Computed values

* Si (space group Fd-3m), interstitial Ru at the 30° Shockley partial, Burgers vector 1/6⟨112⟩, line along ⟨110⟩, glide plane (111), core structure: glide set, with its core atoms paired along the line, one defect per 15.4 Å of line: HSE06 on r²SCAN geometries (remark: the same calculation in r2SCAN missed its lab check) binding energy to the dislocation in charge state 0 (positive = attractive) 0.41 eV, binding energy to the dislocation in charge state -1 (positive = attractive) 0.69 eV
* SiC (space group F-43m), interstitial H at the core of the 30° Shockley partial dislocation with C core atoms, Burgers vector 1/6⟨112⟩, line along ⟨110⟩, glide plane (111), core structure: glide set, with its core atoms paired along the line, one defect per 12.3 Å of line: dielectric-dependent r²SCAN hybrid on r²SCAN geometries (remark: the same calculation in r2SCAN missed its lab check in Si; the core shifts or is rebuilt, so it depends on the defects' spacing) binding energy to the dislocation (positive = attractive) for a mid-gap Fermi level, charge state 0 at the core and +1 in the bulk 2.34 eV